Computed values

PBEsol predicts that a neutral vacant boron site in Zr$_{4}$BN$_{3}$ [Pm$\bar{3}$m] (32-atom supercell, referenced to the pure elements) has a formation enthalpy of 0.64 eV. r2SCAN gives neutral antisite germanium on the silicon sublattice (site 2 of 6) in Si$_{8}$CGe$_{7}$ [Cm] (32-atom supercell, referenced to the pure elements) a formation enthalpy of 0.07 eV. PBEsol predicts that neutral antisite indium on the antimony sublattice in InTi$_{4}$SbN$_{2}$ [P$\bar{6}$m2] (32-atom supercell, referenced to the pure elements) has a formation enthalpy of 0.06 eV. r2SCAN predicts that a neutral vacant aluminum site (site 3 of 4) in ordered In$_{0.25}$Ga$_{0.25}$Al$_{0.5}$N [Pm] (32-atom supercell, referenced to the pure elements) (remark: doubtful: the cell, or its vacuum, may be too small for this result) has a formation enthalpy of 8.96 eV. HSE06 predicts that a neutral vacant palladium site in Pd$_{2}$PtHf [Cmcm] (32-atom supercell, referenced to the pure elements) (remark: doubtful: it includes the strain energy of another functional's geometry) has a formation enthalpy of 2.32 eV. r2SCAN+SOC predicts that neutral interstitial magnesium in ScY$_{2}$Mg [P4mm] (32-atom supercell, referenced to the pure elements) (remark: doubtful: it includes the strain energy of another functional's geometry) has a formation enthalpy of 1.56 eV. LDA gives neutral antisite lead on the sulfur sublattice in Pb$_{2}$MgS$_{2}$Se [P$\bar{3}$m1] (24-atom supercell, referenced to the pure elements) (remark: doubtful: it includes the strain energy of another functional's geometry) a formation enthalpy of 3.37 eV. r2SCAN predicts that a neutral W vacancy (14-fold site) in HfTa5W6 [C2/m] (24-atom cell, from the pure elements) has a formation enthalpy of 2.88 eV. PBEsol gives a neutral vacant ruthenium site (next to 8 Al) in Al$_{2}$CoRu [Pmm2] (24-atom supercell, referenced to the pure elements) a formation enthalpy of 1.45 eV. BEEF-vdW gives a neutral Pt-on-La antisite in La2Pt3NiSi4 [P-4m2] (30-atom cell, from the pure elements) (remark: doubtful: it includes the strain energy of another functional's geometry) a formation enthalpy of 3.48 eV. r2SCAN predicts that neutral helium in an interstitial position in AlMnTlF$_{6}$ [P312] (27-atom supercell, referenced to the pure elements) has a formation enthalpy of 0.07 eV. BEEF-vdW gives a neutral vacant gallium site (site 2 of 2) in Ga$_{2}$NiRh$_{4}$Mn [P4/mmm] (32-atom supercell, referenced to the pure elements) (remark: doubtful: it includes the strain energy of another functional's geometry) a formation enthalpy of 3.16 eV. PBEsol gives neutral interstitial thallium in TlScFr$_{2}$Br$_{6}$ [Fm$\bar{3}$m] (30-atom supercell, referenced to the pure elements) a formation enthalpy of 1.98 eV. SevenNet-0 (machine-learned potential) predicts that a neutral vacant niobium site in NbZrSb [Pnma] (24-atom supercell, referenced to the pure elements) has a formation enthalpy of 0.62 eV. HSE06 gives a neutral C interstitial in Ba2Au3Si [Pmm2] (24-atom cell, from the pure elements) (remark: doubtful: it includes the strain energy of another functional's geometry) a formation enthalpy of 0.66 eV. PET-MAD-S 1.6 (machine-learned potential) predicts that a neutral vacant tin site in SnPdZr [P6$_{3}$/mmc] (36-atom supercell, referenced to the pure elements) has a formation enthalpy of 2.29 eV. MS-PBEl gives neutral oxygen in an interstitial position in Cr$_{4}$Nb$_{4}$CN$_{3}$ [Amm2] (24-atom supercell, referenced to the pure elements) (remark: doubtful: it includes the strain energy of another functional's geometry) a formation enthalpy of 2.24 eV. HSE06 predicts that a neutral O vacancy (next to 2 Ni and 1 Te) in Ag3Ni3TeO8 [C2/m] (30-atom cell, from the pure elements) (remark: doubtful: it includes the strain energy of another functional's geometry) has a formation enthalpy of 1.96 eV. r2SCAN predicts that neutral antisite tellurium on the cadmium sublattice (next to 2 Se and 2 Te) in ordered Cd$_{0.6}$Zn$_{0.4}$Se$_{0.8}$Te$_{0.2}$ [Imm2] (30-atom supercell, referenced to the pure elements) has a formation enthalpy of 2.68 eV. r2SCAN+SOC predicts that a neutral vacant tellurium site (next to 4 Hg) in ordered Cd$_{0.25}$Hg$_{0.75}$S$_{0.5}$Te$_{0.5}$ [Amm2] (32-atom supercell, referenced to the pure elements) (remark: doubtful: it includes the strain energy of another functional's geometry) has a formation enthalpy of 1.52 eV. PBEsol+D3 gives neutral antisite sulfur on the tin sublattice (site 3 of 4) in SnSSe [P3m1] (36-atom supercell, referenced to the pure elements) (remark: doubtful: it includes the strain energy of another functional's geometry) a formation enthalpy of 1.62 eV. vdW-DF3-opt1 gives a neutral vacant zinc site in ZnRu$_{2}$W [Fm$\bar{3}$m] (32-atom supercell, referenced to the pure elements) (remark: doubtful: it includes the strain energy of another functional's geometry) a formation enthalpy of 2.06 eV. PET-OMAD-S (machine-learned potential) gives a neutral vacant arsenic site (site 5 of 6) in ordered Ga$_{0.375}$Al$_{0.625}$As [Pmm2] (64-atom supercell, referenced to the pure elements) a formation enthalpy of 3.25 eV. r2SCAN predicts that neutral interstitial zinc in Zn$_{3}$SrSb$_{3}$ [R$\bar{3}$] (28-atom supercell, referenced to the pure elements) has a formation enthalpy of -0.42 eV.